DFT results

Q: What does PBEsol give for In2Al5AsSb4P2 (Cm, monoclinic) (+0.5% uniaxial strain along [100])?
A: The electron effective mass is 0.10 m₀.

Task: estimate the PBE result for LuNbO4 (Cmmm).
Answer: electron effective mass 0.82 m₀